Computed values

Q: What does r²SCAN+rVV10 give for PtLu$_{5}$Te$_{4}$ (C2/m, #12) (anion: Te)?
A: The hydrolysis energy (forming H$_{2}$Te) is -0.60 eV per H₂O.

Q: What does r2SCAN meta-GGA give for NaNdTi2O6 (Pmn21)?
A: The ε(0) is 137.1.
Experimentally, Nd0.5Na0.5TiO3 (alloy, Pnma) has a static permittivity of 98 (ceramic, microwave frequency).

Q: What does r2SCAN meta-GGA give for Re$_{7}$Sr$_{4}$O$_{28}$Cl (P1, #1) (no spin)?
A: The calculated smallest direct band-gap energy E$_{g}$,dir is 3.12 eV.

Task: estimate the r²SCAN+rVV10 result for TlSbP$_{2}$S$_{6}$ (P2$_{1}$, #4).
Answer: calculated density 3.98 g/cm³, formation energy ΔE$_{cp}$ relative to the most competing phases -21 meV per atom and cohesive energy 3.46 eV per atom

Q: What does r2SCAN meta-GGA give for CuThAsO (P4/nmm, #129)?
A: The V/N is 16.6 A^3/atom.

Q: What does r2SCAN meta-GGA give for AlGa$_{3}$Ba (I-4m2, #119)?
A: The r2SCAN resistivity of a square wire of width 8 nm at 300 K is 54.8 micro-ohm cm.

Task: estimate the r2SCAN meta-GGA result for AuNa$_{2}$K$_{2}$ (P4/nmm, #129) (no spin).
Answer: enthalpy of formation -0.11 eV per atom

Task: estimate the r²SCAN+rVV10 result for K$_{3}$SiF$_{7}$ (P4/mbm, #127).
Answer: net spin moment 0.00 μB per atom

Q: What does r²SCAN+rVV10 give for Cu$_{2}$BaNaAs$_{2}$ (P-3m1, #164)?
A: The net spin moment is 0.00 μB per atom.

Task: estimate the r²SCAN+rVV10 result for Ge$_{2}$OF$_{2}$ (C2/m, #12).
Answer: net spin moment 0.00 μB per atom

Task: estimate the DFT (PBEsol) result for Ti$_{5}$Na$_{2}$O$_{11}$ (C2/m, #12).
Answer: V/N 11.9 A^3/atom

Q: What does r2SCAN meta-GGA give for TaTlF$_{6}$ (R-3, #148)?
A: The calculated density is 6.38 g/cm³, the formation energy ΔE$_{cp}$ relative to the most competing phases is -50 meV per atom and the cohesive energy is 5.12 eV per atom.

Q: What does r²SCAN+U give for LiNbO3-type InFeO$_{3}$?
A: The net spin moment is 0.00 μB per atom.

Q: What does r2SCAN meta-GGA give for LiMg2InS4 (P2/m)?
A: The CBM effective mass is 0.29 m0.

Q: What does DFT (PBEsol) give for SnAgMgLi (F-43m, #216)?
A: The enthalpy of formation is -0.29 eV per atom.

Q: What does r2SCAN meta-GGA give for Ru$_{2}$CrTiAs$_{2}$ (R3m, #160) (remark: without LO-TO splitting)?
A: The highest Γ-point phonon frequency is 302 cm⁻¹.

Q: What does r²SCAN with spin-orbit coupling, by independent particles and with the shift to HSE06's gap, at long wavelengths give for WSi$_{2}$P$_{4}$ (P6$_{3}$/mmc, #194) (gap: HSE06, wavelength: 589, thickness: 500)?
A: The index of refraction n(λ → ∞) at the independent-particle level with spin-orbit effects is 3.79 and the independent-particle birefringence in the long-wavelength limit including SOC is 0.788.

Q: What does r²SCAN, of the electrons alone give for Ra2SrBr6 (Immm)?
A: The Δn is 0.004 and the n is 1.753.

Q: What does r²SCAN, of the electrons alone, at long wavelengths give for BaHSI (P6$_{3}$mc, #186)?
A: The Δn is 0.040 and the n is 1.822.

Task: estimate the HSE06 hybrid DFT result for NiK$_{2}$Sb$_{2}$ (Cmcm, #63).
Answer: calculated band gap 1.11 eV

Q: What does PBE with spin-orbit coupling, by independent particles and with the shift to HSE06's gap, at long wavelengths give for GaAuO$_{3}$ (Pmma, #51) (gap: HSE06, wavelength: 589, thickness: 500)?
A: The index of refraction n(λ → ∞) at the independent-particle level with spin-orbit effects is 2.29 and the independent-particle birefringence in the long-wavelength limit including SOC is 0.520.

Task: estimate the HSE06, on the structure from r²SCAN, of the electrons alone, at long wavelengths result for ordered Mg$_{0.5}$Hg$_{0.5}$CO$_{3}$ (R-3, #148).
Answer: Δn (HSE06) 0.232 and refractive index n (HSE06) 1.773

Q: What does DFT (PBEsol) give for AuSrGeH (P3m1, #156)?
A: The intrinsic coherence length ξ$_{0}$ is 2472 nm, the λ$_{ep}$⟨(ħω)²⟩ is 523 meV², the defect-free London length λ$_{L}$ is 70 nm and the ω$_{ln}$ is 16.4 meV.

Q: What does the Bethe-Salpeter equation (on r²SCAN's bands) give for CdLi$_{2}$O$_{2}$ (P-4m2, #115)?
A: The lowest singlet exciton binding energy from the Bethe–Salpeter equation is 0.400 eV, the energy separation from S$_{1}$ to the first bright excitonic state is 0.000 meV, the total oscillator strength density of the lowest-lying bright exciton is 1.41 per nm³, the first bright exciton's oscillator strength in its most strongly absorbed polarisation is 2.1 per nm³ and the singlet–triplet exchange splitting of the lowest exciton is 84.9 meV.